Simulation summary

SiBr2* dissociation to SiBr* + Br* over Si-precovered, Si-terminated NbSi2(10-12) (15.6 adatoms/nm²), supercell area of 1.53 nm² by rev-vdW-DF2 (remark: the layer has a lower arrangement that the search missed; the surface itself rearranges; the layer is metastable) -> breaking Si-Br bond distance at the TS 2.98 angstrom, rigid-slab imaginary frequency at the first-order saddle point, given as a positive number 104 1/cm, net QTAIM charge on the adsorbate in the transition state -0.57 e, zero-point vibrational energy correction to the forward reaction barrier -0.02 eV